Simulation summary

Calculations on Ag7Al [Fmmm] (+1.5% shear strain between [010] and [100]) with r²SCAN yield a calculated energy gap of 0.00 eV.
With PBEsol, we obtain for CoCu$_3$Al$_3$ [No. 160] an E$_f$ of -0.13 eV per atom.
Calculations on Ba2MgZnAs4 [I-4m2] with TPSSh yield a calculated energy gap of 0.33 eV.
With PBEsol, we obtain for Ti$_3$RuCoCu [No. 139] (ε$_{biax}$ = -0.75% in the (001) plane) a calculated energy gap of 0.00 eV.
Calculations on CdZn$_7$S$_8$ [No. 156] with r²SCAN yield a V/N of 20.3 Å^3/atom.
Calculations on Sc2GeS [P3m1] with r²SCAN yield an average DOS within approximately ±0.2 eV of the Fermi level of 0.573 states/eV per atom.
With PBEsol, we obtain for Co$_4$Al$_3$Si [No. 146] a lowest zone-center optical phonon frequency (negative if imaginary) of 163.0 cm^-1.
With PBEsol, we obtain for LaSn2BiO6 [R-3] a V/N of 16.4 Å^3/atom.
With r2SCAN+D3(BJ), we obtain for C6I6 [P21/c] (-2.25% biaxial strain in the (001) plane) a hole effective mass m$_h$* harmonically averaged over directions of 1.126 m_0, a ΔE vs. the undeformed cell of 2.419 meV/atom and an average in-plane stress (tensile positive) of -0.748 GPa.
Calculations on Nb$_6$Cr$_5$Ni [No. 71] with PBEsol yield a calculated energy gap of 0.00 eV.
With GW (G₀W₀@HSE06), we obtain for Ca$_2$BiI [No. 166] (lattice parameters set to Sr$_2$BiI values) a calculated energy gap of 2.01 eV.
With mBJ, we obtain for Sn4H6Cl10Ge4 [P-1] (remark: doubtful) a hole effective mass m$_h$* harmonically averaged over directions of 7.672 m_0.